O vacancy near the interface of SiO2 on the (0001) and (000-1) faces of 4H-SiC, 5.2 Å into the amorphous SiO2 from interface 1, the Si face, (0001), of 4H-SiC against SiO2, total charge 0, reaction: Si-Si + NH3 → Si-NH2 + H-Si; r2SCAN+rVV10 (remark: one path at one site in one model; an end point may not be fully relaxed; more than one step, with one saddle converged; not checked against measurements); backward barrier: 2.30 eV
β-Si3N4(0001) at surface densities of 6.0 Cl nm⁻² and 6.0 NH nm⁻², etch step (*N)2(*NH)SiCl + H2O(g) → (*N)2SiCl(OH)···*NH2 (H2O adding across the Si-N back bond (to *NH)), A_cell = 1.50 nm²; HSE06-D3(BJ)//r2SCAN+rVV10 (remark: r2SCAN+rVV10 missed its lab check on barriers; other bonds change too; the product isn't quite the equation's); backward barrier: 1.54 eV
Si(100)-(2×1), with one H on each dimer atom, etch step (*Si)2(*SiH)SiH + Br(g) → (*Si)2(*SiH)Si• + HBr(g) (Br• taking H), 1.18 nm² cell; HSE06-D3(BJ)//r2SCAN+rVV10 (remark: this method missed its lab check on barriers; a barrierless path may exist; a lower path may exist; semilocal DFT tends to lower or remove radicals' barriers; the product is barely a minimum; the saddle may be that of another motion); transition-state energy relative to the adsorbed products: 0.01 eV; largest forward energy span between any two states of the reaction profile, including desorption: 0.34 eV